DFT results

| Formula | System | Functional | Remark | Hf 4f7/2 XPS binding energy referred to the vacuum level of the surface before adsorption and calibrated to a single measured peak [eV] |
|---|---|---|---|---|
| amorphous HfO2 with 6.7 OH groups/nm² | surface Hf atom (bonded to 6 O, and to F of the adsorbate; 3.1 Å below the adsorbate-free surface's top heavy atom) beside intact adsorbed MoF6, θ = 0.84 nm⁻² | HSE06 ΔSCF on r2SCAN+rVV10 geometries | its lab check passed, but had no case like this; one small patch, and a learned potential made the glass; partly dissociated, with a bond stretched by over 18%; its calibration, in a metal, may not carry over; a bond of the surface opens; less sure for a transition metal in a compound | 21.26 |